Calculated properties

When He(i) migration in aluminium (path: the lowest for long-range travel) is calculated with r2SCAN (remark: a rival form or path lies close; the same calculation in PBEsol missed its lab check), the lowest principal value of the migration dipole tensor, P_saddle − ⟨P_ground⟩ with the ground state averaged over its orientations (positive when it dilates the lattice) is -1.8 eV, the middle principal value of the elastic dipole difference between the transition state and the orientational average of the ground state, positive for expansion is 2.7 eV and the highest principal value of the activation elastic dipole tensor (saddle point minus orientation-averaged ground state, positive for expansion) is 2.7 eV.
We ran HSE06 on Ni(i) migration in cubic diamond (carbon) (path: the lowest for long-range travel, charge 0) (remark: the same calculation in r2SCAN missed its lab check) and found that its lowest principal value of the migration dipole tensor, P_saddle − ⟨P_ground⟩ with the ground state averaged over its orientations (positive when it dilates the lattice) is -19.5 eV, its middle principal value of the elastic dipole difference between the transition state and the orientational average of the ground state, positive for expansion is -11.1 eV and its highest principal value of the activation elastic dipole tensor (saddle point minus orientation-averaged ground state, positive for expansion) is 16.3 eV.
When migration of the Si(Ti)–V(Ti) pair in hexagonal close-packed titanium (path: the lowest for long-range travel within one plane) is calculated with r2SCAN (remark: a rival form or path lies close; the same calculation in PBEsol missed its lab check), the lowest principal value of the migration dipole tensor, P_saddle − ⟨P_ground⟩ with the ground state averaged over its orientations (positive when it dilates the lattice) is -2.1 eV, the middle principal value of the elastic dipole difference between the transition state and the orientational average of the ground state, positive for expansion is -1.0 eV and the highest principal value of the activation elastic dipole tensor (saddle point minus orientation-averaged ground state, positive for expansion) is 8.9 eV.
We ran r2SCAN on N(i) migration in gallium(III) phosphide (path: the lowest for long-range travel, charge -1) (remark: not checked against measurements) and found that its lowest principal value of the migration dipole tensor, P_saddle − ⟨P_ground⟩ with the ground state averaged over its orientations (positive when it dilates the lattice) is -4.7 eV, its middle principal value of the elastic dipole difference between the transition state and the orientational average of the ground state, positive for expansion is 2.6 eV and its highest principal value of the activation elastic dipole tensor (saddle point minus orientation-averaged ground state, positive for expansion) is 3.1 eV.
When In(i) migration in monoclinic hafnium dioxide in P21/c (path: the lowest for long-range travel within one plane, charge +3) is calculated with HSE06 (remark: a rival form or path lies close; not checked against measurements), the lowest principal value of the migration dipole tensor, P_saddle − ⟨P_ground⟩ with the ground state averaged over its orientations (positive when it dilates the lattice) is 2.9 eV, the middle principal value of the elastic dipole difference between the transition state and the orientational average of the ground state, positive for expansion is 9.7 eV and the highest principal value of the activation elastic dipole tensor (saddle point minus orientation-averaged ground state, positive for expansion) is 20.1 eV.
When Na(i) migration in c-boron nitride (path: the lowest for long-range travel, charge +1) is calculated with r2SCAN (remark: not checked against measurements), the lowest principal value of the migration dipole tensor, P_saddle − ⟨P_ground⟩ with the ground state averaged over its orientations (positive when it dilates the lattice) is -20.8 eV, the middle principal value of the elastic dipole difference between the transition state and the orientational average of the ground state, positive for expansion is 23.3 eV and the highest principal value of the activation elastic dipole tensor (saddle point minus orientation-averaged ground state, positive for expansion) is 23.3 eV.
When migration of the Ti(Ge)–V(Ge) pair in rutile germanium oxide in P42/mnm (path: the lowest for long-range travel along one line, charge -4) is calculated with r2SCAN (remark: a rival form or path lies close; not checked against measurements), the lowest principal value of the migration dipole tensor, P_saddle − ⟨P_ground⟩ with the ground state averaged over its orientations (positive when it dilates the lattice) is -5.2 eV, the middle principal value of the elastic dipole difference between the transition state and the orientational average of the ground state, positive for expansion is 0.8 eV and the highest principal value of the activation elastic dipole tensor (saddle point minus orientation-averaged ground state, positive for expansion) is 18.0 eV.
We ran PBEsol on migration of the Zr(Rh)–V(Rh) pair in metallic rhodium (path: the lowest for long-range travel) (remark: this method missed its lab check) and found that its lowest principal value of the migration dipole tensor, P_saddle − ⟨P_ground⟩ with the ground state averaged over its orientations (positive when it dilates the lattice) is -2.9 eV, its middle principal value of the elastic dipole difference between the transition state and the orientational average of the ground state, positive for expansion is 3.8 eV and its highest principal value of the activation elastic dipole tensor (saddle point minus orientation-averaged ground state, positive for expansion) is 15.1 eV.